First-principles data

crystal  case  method  remark  result
EtSH adsorbed on bare β-Si3N4(0001)  coverage 0.67 per nm², reacted: split into C2H5S (on N and Si) and H (on Si), 1 S-H bond opened  RPBE-D3//r2SCAN+rVV10  not checked against measurements; the surface is metastable, as it has a lower form; other products may be lower  ΔE_ads, reactive, from the gas phase (exothermic < 0) -2.96 eV
unsupported (110) nanosheet comprising 4 cationic layers of t-ZrO2 (P42/nmc)  indexed on a 3.6 × 3.6 × 5.2 Å cell, with 2 H2O taken up on each face per 26 Å² cell  HSE06 on r2SCAN+rVV10 geometries  not checked against measurements; the bare film was held to its symmetry; sensitive to the arrangement of H  change in ionization potential relative to the bare film (from the bulk VBM, averaged over both surfaces) -2.23 eV
amorphous HfO2 with a surface OH concentration of 6.7 × 10¹⁴ cm⁻²  etch step *Hf + *OH + HF(g) → *Hf-F + H2O(g) (HF turning OH into H2O), 1.19 nm² cell  r2SCAN+rVV10  one patch of a glass that a learned potential made; other bonds change too  length of the Hf–F bond formed in the reaction, in the product geometry 1.97 Å
aqueous-phase reaction [Zn(H2O)6]²⁺ + C3H10N2 → [Zn(C3H10N2)(H2O)4]²⁺ + 2 H2O  ligand, in any protonation state: 1,3-diaminopropane  ωB97M-V/SMD//B3LYP-D4 with 12 explicit outer waters plus a DLPNO-CCSD(T) correction found without them  the same calculation in ωB97M-V/SMD missed its lab check; the method's mean absolute error on like measurements is 2.3 log units  common logarithm of the equilibrium binding constant at 25 °C 9.2
reaction of the F⁻ anion with SiF3–GeH3 (model compound for SiGe) that cleaves the Si–Ge linkage in water  3 further explicit waters, etchant at 1 mol/L, associative path  r2SCAN-D4/SMD//B3LYP-D4  this method missed its lab check; the change with temperature is unreliable; ωB97M-V's barriers for Ge and SiGe are far above those from measured etch rates  log10(k_Eyring/s⁻¹) per bond at 80 °C with 1 mol/L etchant 6.0
polar orthorhombic (Pca21) Hf0.5Zr0.5O2 with Sr on 9.38% of the cation sites and compensating vacancies on 4.69% of the O sites  stress-free, one quasi-random Zr15Hf14Sr3O61 cell, single domain, axis 1 the long one and 3 along the polarization as counted from fluorite  r2SCAN+rVV10  not checked against measurements  piezoelectric strain coefficient d33 -3.4 pm/V; piezoelectric strain coefficient d31 1.3 pm/V; piezoelectric strain coefficient d32 -2.9 pm/V; piezoelectric strain coefficient d15 4.9 pm/V; piezoelectric strain coefficient d24 9.6 pm/V; d33,f of a substrate-clamped film along the c axis -3.89 pm/V
the gas-phase insertion ScCl3 + SiCl2 → Sc(SiCl3)Cl2  -  collision-limit rate theory on ωB97M-V//ωB97X-D3(BJ)  this method missed its lab check on rates; no saddle was found, and the real rate may be far lower; may be far slower at low pressure  upper bound on log₁₀(k∞/k_coll) at 400 °C -0.1
CHC on Si-terminated tetragonal MoSi2(112)  -  rev-vdW-DF2  this method missed its lab check  E_form using CH4 gas and H2 gas as references 2.46 eV
initially bare GaAs(110), after adsorbing 4.4 HF per nm²  removal of one surface atom as GaF(g), 1.35 nm² cell  r2SCAN+rVV10  not checked against measurements; an upper bound  energy required for removal at the least strongly held site found, any ligands being taken from the surface 4.03 eV
Pca2₁ Hf0.5Zr0.5O2 with Y on 12.5% and Nb on 12.5% of the cation sites  stress-free, one quasi-random Hf12Zr12Y4Nb4O64 cell  HSE06 on r2SCAN+rVV10 geometries  not checked against measurements  calculated energy gap (counting any defect levels) 4.55 eV
F-for-Se substitution in a freestanding 1T-phase SnSe2 monolayer  -  r2SCAN+rVV10 + spin-orbit coupling  a shallow level, mostly set by the cell's size; depends on the cell's size; such values missed their lab check  (0/+) CTL above the VBM 0.74 eV; (0/+) CTL below the CBM 0.34 eV; Fermi-level position of the +1/0 charge-state transition, with the vacuum level as zero -5.56 eV
amorphous mixed oxide of indium, gallium and zinc in the atomic proportions 2:1:1  O atom (bonded to 1 In, 1 Ga and 2 Zn at 1.97 to 2.25 Å), defect-free, quenched sample 7  HSE06 on r2SCAN geometries  such values missed their lab check; a learned potential made the glass; the sign means little, as η is near 1  NQCC C_Q for ¹⁷O -2.52 MHz